Calculated properties

DFT-r2SCAN gives SrNi2In5 (Immm) a (ρλ)_max (worst transport axis) of 25.1 ×10⁻¹⁶ Ω m².

DFT-HSE06 predicts that trigonal ZnCaSrF6 (P-31c, #163) has a calculated VBM–CBM gap of 7.79 eV.

DFT-r2SCAN gives hexagonal AgCuZr (P-6m2, #187) an occupation n_4d per Zr atom of 3.3, a barycentre of the filled part of the Zr 4d band referenced to the Fermi energy of -1.80 eV, an occupation n_3d per Cu atom of 9.7, a barycentre of the filled part of the Cu 3d band referenced to the Fermi energy of -2.82 eV, an occupation n_4d per Ag atom of 9.7 and a barycentre of the filled part of the Ag 4d band referenced to the Fermi energy of -5.38 eV.

DFT-r2SCAN predicts that trigonal Mo4V3Ti2 (P-3m1, #164) has a mean interband ε″ (800–2500 nm) of 55.

DFT-r2SCAN predicts that cubic Al4Ni3 (Ia-3d, #230) has a bulk elastic modulus of 154 GPa.

DFT-r2SCAN gives cubic FeCu3S4 (P-43m, #215) a local magnetic moment on Cu of -0.05 Bohr magnetons and a local magnetic moment on Fe of 2.87 Bohr magnetons.

r2SCAN+U gives tetragonal V2Cu2BaO8 (I-42d, #122) a mean combined spin moment of each Cu atom and the polarization it induces of 1 Bohr magnetons.

DFT-r2SCAN predicts that orthorhombic SnRh4As3 (Imm2, #44) has a L* of 76, a CIE 1976 a* coordinate of 0.00, a b* value of 5 and a C* of 5.

r2SCAN+rVV10 gives monoclinic C16H14BrNO2 (P21, #4) an occupation n_2p per N atom of 3.6, a centroid of the occupied N 2p PDOS (E_VBM = 0) of -3.09 eV, an occupation n_4p per Br atom of 5.0 and a centroid of the occupied Br 4p PDOS (E_VBM = 0) of -1.85 eV.

DFT-r2SCAN predicts that monoclinic CsKH6TeO10S (P21/c, #14) has a conduction-band effective mass of 1.00 m0.

DFT-r2SCAN predicts that Ag15AuIn4 (P4/mmm) has an average QTAIM charge of Ag of -0.09 e, an average QTAIM charge of Au of -0.38 e and an average QTAIM charge of In of 0.44 e.

DFT-r2SCAN predicts that triclinic CAS2 (CaAl2Si2O8) (P-1, #2) has an E_hull of 19 meV atom⁻¹, a cohesive energy Ec of 6.41 eV atom⁻¹ and a density ρ of 2.71 g/cm3. When CaAl2Si2O8 (anorthite, P-1) is measured, the density is 2.7 g/cm³ (from specific gravity).

r2SCAN+rVV10 gives monoclinic MnCe2Rb3S6 (C2/m, #12) a formation energy per atom of -1.78 eV atom⁻¹.

DFT-r2SCAN predicts that tetragonal vanadium monoboride (VB) (I41/amd, #141) has a L* of 78, a CIE 1976 a* coordinate of 0.00, a b* value of 1 and a C* of 1.

r2SCAN+U gives KCu4MgV3O13 (P21/m) an occupation n_3p per K atom of 6.0, a centroid of the occupied K 3p PDOS (E_VBM = 0) of -11.36 eV, an occupation n_3d per Cu atom of 9.2, a centroid of the occupied Cu 3d PDOS (E_VBM = 0) of -3.30 eV, an occupation n_3d per V atom of 2.9 and a centroid of the occupied V 3d PDOS (E_VBM = 0) of -3.45 eV.

DFT-r2SCAN predicts that monoclinic AgPdBa2 (P21/m, #11) has a plasma energy ħω_p of 3.43 eV, a Fermi velocity vF (rms) of 4.99 ×10⁵ m/s, a ρ0 × λ of 22.1 ×10⁻¹⁶ Ω m², a ħω_p,min of 3.11 eV, a Drude plasma energy (maximum over directions) of 3.76 eV and a ρλ product along the best axis of 19.4 ×10⁻¹⁶ Ω m².

DFT-r2SCAN gives cubic Cr3S4 (Fd-3m, #227) a principal EFG component Vzz at the S site of 0.78 ×10²¹ V/m², an EFG asymmetry parameter η at the S site of 0.00, a magnitude of e²qQ/h at the S site of 1.30 MHz and a highest zero-field quadrupole resonance frequency of the S nuclei of 0.652 MHz.

DFT-r2SCAN predicts that hexagonal GaMnDy (P-62m, #189) has a mean atomic volume of 20.4 A^3/atom.

DFT-r2SCAN predicts that rhombohedral potassium lutetium sulfide (KLuS2) (R-3m, #166) has a centroid of the occupied S 3p PDOS (E_VBM = 0) of -1.67 eV.

DFT-r2SCAN gives tetragonal AlMnCr4 (P4/mmm, #123) a shortest Cr–Cr distance of 2.55 Å, a NN Cr–Mn separation of 2.62 Å and a NN Cr–Al separation of 2.64 Å.

DFT-r2SCAN predicts that orthorhombic Ca2Sr10Ba (Fmmm, #69) has a mean atomic volume of 58.1 A^3/atom.

r2SCAN+rVV10 predicts that tetragonal InTlNa2Se4 (I-4, #82) has an elastic stiffness C16 of -0.2 GPa.

DFT-r2SCAN gives monoclinic Zr2Ba5N6 (C2/c, #15) an E(VB) − E(VB−1) of 0.00 eV.

DFT-r2SCAN predicts that La2AgZn5 (Cmcm) has a density of electronic states at εF of 0.70 per eV per atom.